{"compound": "BaMgAuAg", "space_group": "R3m", "system": "(11-20) facet, d_slab = 4.7 Å", "method": "DFT-PBEsol", "γ_surf [J/m^2]": 0.69}
{"compound": "NbSi", "space_group": "P2₁3", "system": "(001) facet, d_slab = 10.0 Å", "method": "vdW-DF-cx", "remark": "doubtful: it includes the strain energy of another functional's geometry", "γ_surf [J/m^2]": 2.30}
{"compound": "Sc₄AuGa₃", "space_group": "P4/mmm", "system": "(110) facet, d_slab = 4.7 Å", "method": "DFT-r2SCAN", "γ_surf [J/m^2]": 1.27}
{"compound": "Hf₂Ni₄ZnAl", "space_group": "P-3m1", "system": "(10-10) facet, d_slab = 10.5 Å", "method": "DFT-PBEsol", "γ_surf [J/m^2]": 2.64}
{"compound": "NbRh5", "space_group": "Cmmm", "system": "(100) surface, 5.7 Å film", "method": "DFT-r2SCAN", "γ_surf [J/m^2]": 2.82}
{"compound": "HfNb2Si2", "space_group": "P4/mbm", "system": "(100) surface, 10.2 Å film", "method": "DFT-r2SCAN", "γ_surf [J/m^2]": 2.77}
{"compound": "Ti₃GaN", "space_group": "P4/mbm", "system": "(100) facet, d_slab = 8.5 Å", "method": "PET-OMat-S (machine-learned potential)", "γ_surf [J/m^2]": 1.91}
{"compound": "Li2CdSiS4", "space_group": "I-4", "system": "(100) surface, 5.6 Å film", "method": "PET-OMAD-S+D3(BJ) (machine-learned potential)", "γ_surf [J/m^2]": 0.72}
{"compound": "In₂PAs", "space_group": "Cm", "system": "(010) facet, d_slab = 6.3 Å", "method": "DFT-PBEsol", "γ_surf [J/m^2]": 0.65}
{"compound": "RbMgSbBr₆", "space_group": "P312", "system": "(11-20) facet, d_slab = 10.6 Å", "method": "PBEsol+D3", "remark": "doubtful: it includes the strain energy of another functional's geometry", "γ_surf [J/m^2]": 0.32}
{"compound": "Sc₄GaC₂Bi", "space_group": "P-6m2", "system": "(11-20) facet, d_slab = 8.4 Å", "method": "r2SCAN+D3(BJ)", "γ_surf [J/m^2]": 1.59}
{"compound": "CaCoF4", "space_group": "I41/a", "system": "(101) surface, 9.4 Å film", "method": "CHGNet 0.3.0 (machine-learned potential)", "γ_surf [J/m^2]": 0.36}
{"compound": "Sc₆Sb₅Se", "space_group": "C2/m", "system": "(010) facet, d_slab = 12.2 Å", "method": "SOGGA", "remark": "doubtful: it includes the strain energy of another functional's geometry", "γ_surf [J/m^2]": 1.22}
{"compound": "EuGa", "space_group": "C2/m", "system": "(001) facet, d_slab = 5.2 Å", "method": "DFT-r2SCAN", "remark": "doubtful: it includes the strain energy of another functional's geometry", "γ_surf [J/m^2]": 0.68}
{"compound": "LaScPt₂Zn", "space_group": "I-4m2", "system": "(100) facet, d_slab = 4.1 Å", "method": "DFT-PBEsol", "γ_surf [J/m^2]": 1.30}
{"compound": "Ti₃Ga", "space_group": "Pmmn", "system": "(100) facet, d_slab = 6.9 Å", "method": "WC", "remark": "doubtful: it includes the strain energy of another functional's geometry", "γ_surf [J/m^2]": 2.16}
{"compound": "Ti2NbPd8", "space_group": "C2/m", "system": "(001) surface, 12.0 Å film", "method": "DFT-PBEsol", "γ_surf [J/m^2]": 2.04}
{"compound": "Fe₂Al", "space_group": "I4₁/amd", "system": "(110) facet, d_slab = 5.0 Å", "method": "DFT-PBEsol", "γ_surf [J/m^2]": 2.45}
{"compound": "Na₂TaVSe₄", "space_group": "P-6m2", "system": "(11-20) facet, d_slab = 5.2 Å", "method": "MACE-MPA-0 (machine-learned potential)", "γ_surf [J/m^2]": 0.51}
{"compound": "Y₄Rh₂Au", "space_group": "R-3m", "system": "(10-11) facet, d_slab = 8.2 Å", "method": "DFT-r2SCAN", "γ_surf [J/m^2]": 1.07}
{"compound": "V₅Co", "space_group": "Cmmm", "system": "(010) facet, d_slab = 6.1 Å", "method": "vdW-DF3-opt2", "remark": "doubtful: it includes the strain energy of another functional's geometry", "γ_surf [J/m^2]": 3.22}
{"compound": "Ba₄SrAu", "space_group": "P2₁/m", "system": "(010) facet, d_slab = 12.5 Å", "method": "DFT-PBEsol", "γ_surf [J/m^2]": 0.38}
{"compound": "Cr3CN", "space_group": "Cmcm", "system": "(110) surface, 10.5 Å film", "method": "DFT-PBEsol", "γ_surf [J/m^2]": 2.95}
{"compound": "Fe₂Pd₆Ag", "space_group": "C2/m", "system": "(100) facet, d_slab = 8.1 Å", "method": "PET-OMat-S (machine-learned potential)", "γ_surf [J/m^2]": 1.57}
{"compound": "SrZrPI", "space_group": "R3m", "system": "(11-20) surface, 4.0 Å film", "method": "HSE12", "remark": "doubtful: it includes the strain energy of another functional's geometry", "γ_surf [J/m^2]": 0.63}
{"compound": "MnRh3Ga2", "space_group": "P-3m1", "system": "(11-20) surface, 6.3 Å film", "method": "DFT-PBEsol", "γ_surf [J/m^2]": 1.96}
{"compound": "NbW8", "space_group": "I4/mmm", "system": "(100) surface, 4.8 Å film", "method": "DFT-r2SCAN", "γ_surf [J/m^2]": 4.52}
{"compound": "TiCo₃Al₂", "space_group": "Cmmm", "system": "(010) facet, d_slab = 18.3 Å", "method": "DFT-r2SCAN", "γ_surf [J/m^2]": 2.45}
{"compound": "Rb₂AgNbS₄", "space_group": "Fddd", "system": "(010) facet, d_slab = 13.5 Å", "method": "DFT-HSE06", "γ_surf [J/m^2]": 0.19}
{"compound": "TaAlB", "space_group": "Cmcm", "system": "(001) surface, 7.7 Å film", "method": "HISS", "remark": "doubtful: it includes the strain energy of another functional's geometry", "γ_surf [J/m^2]": 2.74}
{"compound": "Fe₃Ni₂", "space_group": "Pmna", "system": "(100) facet, d_slab = 8.0 Å", "method": "DFT-PBEsol", "γ_surf [J/m^2]": 2.51}
{"compound": "SrRu2SiP", "space_group": "I4mm", "system": "(100) surface, 6.2 Å film", "method": "DFT-HSE06", "remark": "doubtful: it includes the strain energy of another functional's geometry", "γ_surf [J/m^2]": 1.86}